Calculated properties

| compound | space group | system | method | result |
|---|---|---|---|---|
| BaMnAl3 | Pm-3m, No. 221 | - | PBEsol+SOC | N(E) within ~0.4 eV of EF 0.432 states/eV per atom |
| Sc2Ir3Rh3B4 | P2/m, No. 10 | Ru atom occupying an Ir lattice site (Ru_Ir) (site 1 of 2), 1/6 substitution | DFT (PBEsol) | N(E) within ~0.4 eV of EF 0.370 states/eV per atom; DOS spin polarization near EF 6.11 %; maximum local spin moment 0.154 Bohr magnetons |